wurtzite Al0.75Sc0.25N with P on 2.08% of the anion sites, stress-free, one quasi-random Al36Sc12PN47 cell, uniform polarization reversal through the layered hexagonal structure by r2SCAN (remark: not checked against measurements) → energy barrier for polarization reversal 163.1 meV per formula unit, E<sub>reversed</sub> − E<sub>initial</sub> (dopants fixed in place) 14.2 meV per formula unit, half of the polarisation reversal 2P_s along the c-axis 113.6 μC cm⁻²
polar orthorhombic (Pca21) HfO<sub>2</sub> with Gd on 6.25% of the cation sites and compensating vacancies on 1.56% of the O sites, (111) film at 0% biaxial strain, one quasi-random Hf30Gd2O63 cell, lowest unconstrained path found for polarization reversal in 32 formula units by HSE06 on r2SCAN+rVV10 geometries (remark: not checked against measurements) → energy barrier for polarization reversal 44.3 meV per formula unit
wurtzite-type Zn<sub>0.67</sub>Mg<sub>0.33</sub>O containing 2.08 at.% substitutional selenium on an anion basis, stress-free, one quasi-random Zn32Mg16O47Se cell, uniform polarization reversal through the layered hexagonal structure by r2SCAN+rVV10 (remark: not checked against measurements) → energy barrier for polarization reversal 65.9 meV per formula unit, E<sub>reversed</sub> − E<sub>initial</sub> (dopants fixed in place) 7.4 meV per formula unit, half of the polarisation reversal 2P_s along the c-axis 80.5 μC cm⁻²
Na and Y co-doped wurtzite ZnO (16.7% and 16.7% of cation sites, respectively), stress-free, one quasi-random Zn32Na8Y8O48 cell, lowest unconstrained path found for polarization reversal in 48 formula units by r2SCAN (remark: not checked against measurements) → energy barrier for polarization reversal 21.1 meV per formula unit
noncentrosymmetric orthorhombic Pca2₁ polymorph of Hf<sub>0.5</sub>Zr<sub>0.5</sub>O<sub>2</sub>, (011) film at +3% biaxial strain, one quasi-random Hf16Zr16O64 cell, lowest unconstrained path found for polarization reversal in 32 formula units by r2SCAN (remark: not checked against measurements; the path passes a structure below both polar states) → energy barrier for polarization reversal 23.6 meV per formula unit
polar orthorhombic (Pca21) ZrO2 with Ge on 6.25% of the cation sites and Ti on 6.25% of the cation sites, stress-free, one quasi-random Zr28Ge2Ti2O64 cell, uniform polarization reversal through the tetragonal structure by PBEsol (remark: not checked against measurements; the polar phase is strongly distorted) → energy barrier for polarization reversal 21.7 meV per formula unit, E<sub>reversed</sub> − E<sub>initial</sub> (dopants fixed in place) 9.3 meV per formula unit, half of the polarisation reversal 2P_s along the c-axis 42.7 μC cm⁻²
wurtzite GaN with Mg on 12.5% of the cation sites and W on 4.17% of the cation sites, stress-free, one quasi-random Ga40Mg6W2N48 cell, uniform polarization reversal through the layered hexagonal structure by HSE06 on r2SCAN+rVV10 geometries (remark: not checked against measurements) → energy barrier for polarization reversal 338.6 meV per formula unit
Be and Si co-doped wurtzite AlN (4.17% and 4.17% of cation sites, respectively), stress-free, one quasi-random Al44Be2Si2N48 cell, uniform polarization reversal through the layered hexagonal structure by r2SCAN+rVV10 (remark: not checked against measurements) → energy barrier for polarization reversal 241.1 meV per formula unit, E<sub>reversed</sub> − E<sub>initial</sub> (dopants fixed in place) -0.6 meV per formula unit, half of the polarisation reversal 2P_s along the c-axis 136.6 μC cm⁻²
Zn and Sn co-doped wurtzite AlN (4.17% and 4.17% of cation sites, respectively), stress-free, one quasi-random Al44Zn2Sn2N48 cell, uniform polarization reversal through the layered hexagonal structure by LDA (remark: not checked against measurements) → energy barrier for polarization reversal 218.4 meV per formula unit, E<sub>reversed</sub> − E<sub>initial</sub> (dopants fixed in place) 3.4 meV per formula unit, half of the polarisation reversal 2P_s along the c-axis 134.9 μC cm⁻²
Ca and Zr co-doped wurtzite GaN (8.33% and 8.33% of cation sites, respectively), (0001) film at +2% biaxial strain, one quasi-random Ga40Ca4Zr4N48 cell, lowest unconstrained path found for polarization reversal in 48 formula units by r2SCAN (remark: not checked against measurements) → energy barrier for polarization reversal 77.9 meV per formula unit
polar orthorhombic (Pca21) HfO<sub>2</sub> with Y on 6.25% of the cation sites and compensating vacancies on 1.56% of the O sites, (111) film at -2% biaxial strain, one quasi-random Hf30Y2O63 cell, uniform polarization reversal with oxygen crossing the cation planes, through Pbcm by r2SCAN (remark: not checked against measurements) → energy barrier for polarization reversal 163.5 meV per formula unit, E<sub>reversed</sub> − E<sub>initial</sub> (dopants fixed in place) 9.0 meV per formula unit, half of the polarisation reversal 2P_s along the c-axis 67.4 μC cm⁻²
polar orthorhombic (Pca21) HfO2 with Ce on 12.5% of the cation sites, (111) film at +2% biaxial strain, one quasi-random Hf28Ce4O64 cell, uniform polarization reversal with the polar and spacer layers swapping roles by PBEsol (remark: not checked against measurements; another path to the same state is lower) → energy barrier for polarization reversal 54.9 meV per formula unit
wurtzite AlN with O on 6.25% of the anion sites and compensating vacancies on 2.08% of the cation sites, (0001) film at -1% biaxial strain, Al47N45O3 cell, uniform polarization reversal through the layered hexagonal structure by r2SCAN (remark: not checked against measurements) → energy barrier for polarization reversal 486.5 meV per formula unit, E<sub>reversed</sub> − E<sub>initial</sub> (dopants fixed in place) 0.0 meV per formula unit
polar orthorhombic (Pca21) Hf0.75Zr0.25O2 with Si on 3.12% of the cation sites, stress-free, one quasi-random Hf23Zr8SiO64 cell, uniform polarization reversal with the polar and spacer layers swapping roles by r2SCAN (remark: not checked against measurements; another path to the same state is lower) → energy barrier for polarization reversal 42.2 meV per formula unit
wz-ZnS with a cation-site Cd concentration of 16.7%, stress-free, one quasi-random Zn40Cd8S48 cell, lowest unconstrained path found for polarization reversal in 48 formula units by r2SCAN (remark: not checked against measurements) → energy barrier for polarization reversal 76.3 meV per formula unit
wurtzite Zn<sub>0.67</sub>Mg<sub>0.33</sub>O:Na (8.33% of cation sites) with compensating O vacancies (4.17% of O sites), stress-free, one quasi-random Zn28Mg16Na4O46 cell, uniform polarization reversal through the layered hexagonal structure by r2SCAN+rVV10 (remark: not checked against measurements) → energy barrier for polarization reversal 46.3 meV per formula unit, E<sub>reversed</sub> − E<sub>initial</sub> (dopants fixed in place) 12.7 meV per formula unit, half of the polarisation reversal 2P_s along the c-axis 72.8 μC cm⁻²